Calculated properties

Sr2AlVO6 (space group Fm-3m) / HSE / Debye temperature ΘD from the average sound velocity 719.6 K
Cu3NCl2I (space group Pm, #6) / GGA-PBEsol / lowest Γ-point phonon frequency excluding acoustic modes (imaginary reported as negative) -39.33 cm-1